* zinc blende GaAs in F-43m, #216, Te on the As site next to B on the Ga site (TeAs–BGa), charge +1, atom: As with 1 B at 2.15 Å and 3 Ga at 2.49 to 2.50 Å, 2.1 Å from the defect: DFT-r2SCAN As Bader charge q (ground state) -0.52 e, Bader charge difference Δq of As (defective minus pristine crystal) 0.15 e